Simulation summary

We ran r2SCAN+rVV10 on the short-circuited Pt/BaTiO$_{3}$/Pt heterostructure (tetragonal P4mm film, all layers (001)-oriented) (17 cation planes thick, ending in BaO, fcc Pt strained to fit the film, abrupt single-domain model, with La in place of all the outermost cations at its top interface, polarized away from the top interface) (remark: not checked against measurements) and found that its change in the top electron barrier on going from the stoichiometric to the off-stoichiometric interface is 0.41 eV. We ran RPBE on r2SCAN+rVV10 geometries on a Pca2_1 Hf$_{0.5}$Zr$_{0.5}$O$_{2}$(001) ferroelectric capacitor with RuAl(110) top and bottom electrodes in short circuit (8 cation planes thick, ordered alloy, CsCl-type RuAl strained to fit the film, abrupt single-domain model, polarization counted from cubic fluorite, with 1/2 H added for each outermost cation at its top interface, polarized toward the top interface) (remark: not checked against measurements) and found that its change in the top electron barrier on going from the stoichiometric to the off-stoichiometric interface is 0.22 eV. We ran TASK on r2SCAN+rVV10 geometries on an MFM capacitor at 0 V (ferroelectric: Pca21 Hf$_{0.5}$Zr$_{0.5}$O$_{2}$ (111), both electrodes: Pt (111)) (6 cation planes thick, ordered alloy, fcc Pt strained to fit the film, abrupt single-domain model, polarization counted from cubic fluorite, with Si in place of all the outermost cations at its top interface, polarized away from the top interface) (remark: not checked against measurements; an electrode reconstructed; rough, as the potential in the film isn't linear; the film became distorted at an interface; an electrode reconstructed in the reference capacitor) and found that its change in the top electron barrier on going from the stoichiometric to the off-stoichiometric interface is 1.27 eV. We ran r2SCAN+rVV10 on an orthorhombic (Pca2_1) Hf$_{0.5}$Zr$_{0.5}$O$_{2}$(001) ferroelectric capacitor with Ti-terminated TiN(111) electrodes at zero bias (8 cation planes thick, ordered alloy, rock-salt TiN strained to fit the film, abrupt single-domain model, polarization counted from cubic fluorite, with 1/2 O removed and 1/2 F added for each outermost cation at its top interface, polarized toward the top interface) (remark: not checked against measurements; the reference film became distorted at an interface) and found that its change in the top electron barrier on going from the stoichiometric to the off-stoichiometric interface is 0.38 eV. We ran PBEsol on r2SCAN+rVV10 geometries on the Mo/o-Hf$_{0.5}$Zr$_{0.5}$O$_{2}$/Mo stack in short circuit ((001)-oriented Pca2_1 film, (110)-oriented metal) (8 cation planes thick, ordered alloy, bcc Mo strained to fit the film, single domain, polarization counted from cubic fluorite, with Sn in place of all the outermost cations at its top interface, polarized toward the top interface) (remark: not checked against measurements; an interface reacted) and found that its change in the top electron barrier on going from the stoichiometric to the off-stoichiometric interface is 0.28 eV. When an MFM capacitor at 0 V (ferroelectric: Pca21 Hf$_{0.5}$Zr$_{0.5}$O$_{2}$ (111), both electrodes: Ir (111)) (6 cation planes thick, ordered alloy, fcc Ir strained to fit the film, abrupt single-domain model, polarization counted from cubic fluorite, with 1/2 O added and 1/2 H added for each outermost cation at its top interface, polarized away from the top interface) is calculated with LDA on r2SCAN+rVV10 geometries (remark: not checked against measurements), the change in the top electron barrier on going from the stoichiometric to the off-stoichiometric interface is 0.39 eV. When a shorted capacitor of polar (Pca21) ZrO2 (111) between Ru(0001) electrodes (6 cation planes thick, hcp Ru strained to fit the film, abrupt single-domain model, polarization counted from cubic fluorite, with 1/2 N added for each outermost cation at its top interface, polarized away from the top interface) is calculated with PBEsol on r2SCAN+rVV10 geometries (remark: not checked against measurements), the change in the top electron barrier on going from the stoichiometric to the off-stoichiometric interface is 0.25 eV. We ran TASK on r2SCAN+rVV10 geometries on the Mo/o-ZrO$_{2}$/Mo stack in short circuit ((001)-oriented Pca2_1 film, (110)-oriented metal) (8 cation planes thick, bcc Mo strained to fit the film, abrupt single-domain model, polarization counted from cubic fluorite, with 1/2 F added for each outermost cation at its top interface, polarized away from the top interface) (remark: not checked against measurements) and found that its change in the top electron barrier on going from the stoichiometric to the off-stoichiometric interface is 0.04 eV. When a capacitor at V = 0 (film: wurtzite Al$_{0.67}$Sc$_{0.33}$N (0001), both electrodes: TiN (111) with Ti termination) (8 cation planes thick, ordered alloy with zigzag chains of the rarer cation, rock-salt TiN strained to fit the film, abrupt single-domain model, with 1/3 N removed and 1/3 O added for each outermost cation at its top interface, polarized toward the top interface) is calculated with TASK on r2SCAN+rVV10 geometries (remark: not checked against measurements; the electrode is strained by up to 5.6%), the change in the top electron barrier on going from the stoichiometric to the off-stoichiometric interface is -1.10 eV. When a wurtzite-structured AlN(0001) thin film with ruthenium (0001) top and bottom electrodes shorted together (8 cation planes thick, hcp Ru strained to fit the film, abrupt single-domain model, with 1/3 H added for each outermost cation at its top interface, polarized toward the top interface) is calculated with TASK on r2SCAN+rVV10 geometries (remark: not checked against measurements; sensitive to the k-mesh in the reference capacitor), the change in the top electron barrier on going from the stoichiometric to the off-stoichiometric interface is -0.08 eV. When FE Hf$_{0.5}$Zr$_{0.5}$O$_{2}$(001) (Pca2_1) between Si-terminated CoSi$_{2}$(001) plates with no voltage across them (8 cation planes thick, ordered alloy, fluorite-type CoSi2 strained to fit the film, abrupt single-domain model, polarization counted from cubic fluorite, with 1/2 O removed for each outermost cation at its top interface, polarized toward the top interface) is calculated with TASK on r2SCAN+rVV10 geometries (remark: not checked against measurements; the electrode is strained by up to 5.1%), the change in the top electron barrier on going from the stoichiometric to the off-stoichiometric interface is -0.30 eV.